Calculated properties

Q: What does DFT-r2SCAN give for cubic TaTi2 (space group Fd-3m, cubic)?
A: The enthalpy of formation is 0.19 eV/atom.

Task: estimate the GAM result for tetragonal Nb3MoRu2 (space group P4/mmm, tetragonal).
Answer: bulk modulus 223 GPa

Q: What does DFT-PBEsol give for tetragonal LaCuOTe (space group P4/nmm, tetragonal)?
A: The lowest zone-center optical phonon frequency (negative if imaginary) is 26.72 cm⁻¹.

Task: estimate the DFT-r2SCAN result for rhombohedral ordered Cd0.25Hg0.75S (space group R3m, rhombohedral) (uniaxially strained by +2.4% along [11-20]) (remark: doubtful: the gap is so narrow that the bands may be crossed or inverted).
Answer: computed E_gap 0.04 eV

Q: What does MACE-MPA-0+D3(BJ) (machine-learned potential) give for tetragonal BiGaO3 (space group P4mm, tetragonal)?
A: The average volume per atom is 13.2 Å^3/atom.

Q: What does PET-OMat-S (machine-learned potential) give for trigonal Ce2AgAuSi2 (space group P3m1, trigonal) (uniaxially strained by -1.5% along [1-100])?
A: The average volume per atom is 22.1 Å^3/atom.

Task: estimate the DFT-HSE06 result for tetragonal MnCuSn (space group I4mm, tetragonal) (at a pressure of 8 GPa).
Answer: computed E_gap 0.00 eV

Q: What does DFT-HSE06 give for Ca2CoNi3P4 (space group P-4m2) (remark: doubtful)?
A: The average volume per atom is 14.5 Å^3/atom.

Q: What does MVS give for monoclinic Sc3InGa2Al4Sb10 (space group C2, monoclinic)?
A: The computed lowest direct band-gap energy E_dir is 1.141 eV.

Q: What does HSE06+D3 give for monoclinic ordered Zr0.25Ti0.75S2 (space group P2/m, monoclinic)?
A: The average volume per atom is 21.0 Å^3/atom.

Q: What does DFT-PBEsol give for rhombohedral ordered Mg0.25Cd0.25Hg0.5Te (space group R3m, rhombohedral)?
A: The average volume per atom is 34.2 Å^3/atom.

Q: What does RPA@r²SCAN give for hexagonal NbTaAl (space group P6_3/mmc, hexagonal)?
A: The enthalpy of formation is -0.18 eV/atom.

Task: estimate the DFT-r2SCAN result for trigonal Mn3Si2Te6 (space group P-31c, trigonal) (at a pressure of 3 GPa) (remark: not the ground state).
Answer: computed E_gap 0.00 eV

Task: estimate the PBEsol+SOC result for CoPd5 (space group R32) (-3% biaxial strain in the (0001) plane).
Answer: mean density of states in a window of roughly ±0.2 eV centred on E_F 1.311 states/eV per atom, maximum local spin moment 2.125 Bohr magnetons and maximum on-site orbital magnetic moment (absolute value) 0.107 Bohr magnetons

Task: estimate the PET-OMat-S (machine-learned potential) result for orthorhombic Pb3STe2 (space group Immm, orthorhombic) ((010) biaxial strain, ε = +3%).
Answer: average volume per atom 34.3 Å^3/atom

Q: What does DFT-r2SCAN give for trigonal Y3PtCd2 (space group P-3m1, trigonal)?
A: The average volume per atom is 24.0 Å^3/atom.